According to r2SCAN+rVV10, rhombohedral Zn2SrBa (space group R3m) has an elastic shear modulus of 7.4 GPa, an elastic modulus (E) of 19.4 GPa, a Poisson's ratio ν of 0.30, a density of 4.06 g cm⁻³, a bulk modulus under hydrostatic loading of 15.2 GPa and an A^U of 2.1.
At the r2SCAN+U level, quadruple perovskite Mn4Cu3YO12 shows a calculated E_gap of 0.00 eV.
At the r2SCAN level, CaIr2As2 (space group P3221) shows an electron density-of-states effective mass of 2.3 m_0, an effective density of states in the conduction band at 300 K of 8.9e+19 per cm³, an energy difference between the first and second conduction bands of 0.01 eV, a mh* of 0.92 m_0, an effective hole mass for density of states calculations of 3.0 m_0 and a NV (300 K) of 1.3e+20 per cm³.
According to r2SCAN, orthorhombic ZnKCsH4 (space group Cmcm) has a V/N of 20.8 Å³ per atom.
At the r2SCAN level, orthorhombic In2AgY2 (space group Amm2) shows a DOS at the Fermi level of 0.71 per eV per atom.
At the HSE06 level, KO4H4F (space group Pbca) shows a calculated E_gap of 6.97 eV.
According to r2SCAN+rVV10, monoclinic Bi3NiTe (space group P2_1/m) has a real dielectric function ε1(633 nm) of 6.3 and a dielectric loss factor ε″ at 633 nm wavelength of 26.
According to r2SCAN+rVV10, orthorhombic Y2LiCsS4 (space group Cmcm) has an energy spacing of the two uppermost valence bands of 0.00 eV.
At the r2SCAN level, monoclinic AuAg3Sr2 (space group Cm) shows a V/N of 25.2 Å³ per atom.
At the HSE06 level, tetragonal Ca4P2O (space group I4/mmm) shows a calculated E_gap of 2.05 eV.
According to r2SCAN+U+rVV10, rhombohedral Fe2AgTlCl8 (space group R-3) has an average on-site plus induced spin moment μs per Fe of 5 μB.
At the r2SCAN+U level, monoclinic Sn2NpGaBr8 (space group P2/m) shows an average Bader volume per Ga atom of 24.4 Å³, an average Bader volume per Np atom of 22.4 Å³, an average Bader volume per Sn atom of 24.4 Å³ and an average Bader volume per Br atom of 41.0 Å³.
At the r2SCAN level, orthorhombic Np3S6H (space group Cmc2_1) shows a calculated Eg (with SOC) of 0.00 eV.
At the r2SCAN+U level, orthorhombic Pu2CoHgO8 (space group Cmmm) shows a shortest Pu–O distance of 1.86 Å, a shortest Co–O distance of 1.95 Å and a shortest Hg–O distance of 2.04 Å.
At the r2SCAN level, MnCo3Ga2 (space group Cmmm) shows an elastic constant C11 of 298 GPa, an elastic constant C12 of 70.3 GPa, an elastic constant C13 of 131 GPa, an elastic constant C22 of 321 GPa, an elastic constant C23 of 142 GPa and an elastic constant C33 of 218 GPa.
According to r2SCAN, monoclinic Zn2Ag4Ba3 (space group C2/m) has an elastic shear modulus of 11.8 GPa, an elastic modulus (E) of 31.8 GPa, a Poisson's ratio ν of 0.35, a density of 6.14 g cm⁻³, a bulk modulus under hydrostatic loading of 33.5 GPa and an A^U of 0.22.